Computed values

Formula & Space group & System & Theory & Remark & Result \\
\hline
Sc in place of one Cu atom 1.0 Å below the Al-terminated θ-CuAl2(001) surface & - & Sc relaxes off the site & rev-vdW-DF2 & this method missed its lab check on pure metals; a whole plane shifted sideways, so it may depend on the slab's size; reference state: in this small cell a structure with slid planes lies lower & segregation energy (from the like site 3.5 Å deep, negative if this site is favored) -1.05 eV \\
Cu in place of one Ni atom 1.4 Å below the Al-terminated NiAl(100) surface & - & - & rev-vdW-DF2 & this method missed its lab check on pure metals & segregation energy (from the like site 4.3 Å deep, negative if this site is favored) -0.01 eV \\
gallium phosphide & F-43m & N substituting for P at the (111) coherent twin boundary, rotational twin, defect charge q = 0 & r2SCAN (VASP) & not checked against measurements & segregation energy (on the site nearest the fault plane, negative if bound) 0.014 eV; segregation energy (on the lowest site near the fault, negative if bound) 0.001 eV; change in the fault energy per 1% of sites (of the P sites, estimated for a dilute random solution) -0.3 mJ/m² \\
ruthenium & P6$_{3}$/mmc & Co substituting for Ru at the (10-11) coherent twin boundary & PBEsol on r2SCAN geometries & not checked against measurements; this method finds another magnetic state & segregation energy (on the tighter site in the fault plane, negative if bound) -0.418 eV \\
titanium & P6$_{3}$/mmc & Re replacing Ti at the peak of the γ-surface path for a 1/3[-12-10] displacement on (10-10) & RPBE on r2SCAN geometries & not checked against measurements; a lower structure may be missing & segregation energy (on the site nearest the fault plane, negative if bound) -0.380 eV; segregation energy (on the lowest site near the fault, negative if bound) -0.555 eV \\
Nb & Im-3m & Sc on Nb's site at the top of the slip by 1/2[1-11] on (110) & PBEsol on r2SCAN geometries & not checked against measurements & segregation energy (on the site nearest the fault plane, negative if bound) -0.296 eV \\
tantalum & Im-3m & Cu substituting for Ta at the (112) coherent twin boundary, after in-plane rigid-body translation from the ideal configuration & RPBE on r2SCAN geometries & not checked against measurements; the reference site may not be converged & segregation energy (on the site nearest the fault plane, negative if bound) -0.041 eV; segregation energy (on the lowest site near the fault, negative if bound) -0.054 eV \\
zirconium & P6$_{3}$/mmc & Os replacing Zr at the I$_{2}$ fault, (0001) plane, & PBEsol on r2SCAN geometries & not checked against measurements; a lower structure may be missing; may be too low, as whole planes slid & segregation energy (on the site nearest the fault plane, negative if bound) 0.033 eV; segregation energy (on the lowest site near the fault, negative if bound) -0.283 eV \\
silicon carbide & P6$_{3}$mc & Na occupying an interstitial site at a (4,1) stacking fault lying in the (0001) plane, 4H polytype, Zhdanov stacking sequence running towards the silicon face, in the +1 charge state & r2SCAN (VASP) & not checked against measurements; uncertain by about 0.005 eV from the potential step across the fault & segregation energy (on the lowest site near the fault's middle, negative if bound, from the side of the polar fault on which the guest's energy is lower) 0.115 eV \\
H substituting for one Co atom at a depth of 3.0 Å in Co/Si-terminated CoSi(100) & - & H relaxed to one side of the vacancy, including the energy of vacancy formation & RPBE on rescaled rev-vdW-DF2 geometries & the same calculation in rev-vdW-DF2 missed its lab check on pure metals & segregation energy (from the like site 4.3 Å deep, negative if this site is favored) -0.10 eV \\
platinum & Fm-3m & interstitial O atom at a coherent twin interface on the (111) plane & PBEsol on r2SCAN geometries & not checked against measurements & segregation energy (on the lowest site in the fault, negative if bound) -0.229 eV \\
ScSi(010) slab with one Sb atom substituted at the Si site 2.1 Å below its Sc-terminated surface & - & axes c < a < b & RPBE on rescaled rev-vdW-DF2 geometries & the same calculation in rev-vdW-DF2 missed its lab check on pure metals; reference state: run without spin, though it may be magnetic & segregation energy (from the like site 5.4 Å deep, negative if this site is favored) -0.06 eV \\
hafnium & P6$_{3}$/mmc & Se replacing Hf at the I$_{2}$ fault, (0001) plane, & RPBE on r2SCAN geometries & not checked against measurements; a lower structure may be missing & segregation energy (on the site nearest the fault plane, negative if bound) -0.515 eV \\
iridium & Fm-3m & Be replacing Ir at the peak of the γ-surface path for a 1/6[11-2] displacement on (111) & RPBE on r2SCAN geometries & not checked against measurements & segregation energy (on the site near the fault that is lowest in r2SCAN, but not in this method, negative if bound) -0.077 eV \\
aluminum nitride & F-43m & substitutional Sc on the Al site at the (111) intrinsic stacking fault, net charge 0 e & HSE06 on r2SCAN geometries (VASP) & not checked against measurements & segregation energy (on the site nearest the fault plane, negative if bound) -0.056 eV; segregation energy (on the lowest site near the fault, negative if bound) -0.092 eV \\
W in place of one Si atom 2.6 Å below the Si/Ti-terminated Ti5Si3(0001) surface & - & - & BEEF-vdW on rescaled rev-vdW-DF2 geometries & the same calculation in rev-vdW-DF2 missed its lab check on pure metals; reference state: run without spin, though it may be magnetic & segregation energy (from the like site 5.1 Å deep, negative if this site is favored) -0.35 eV \\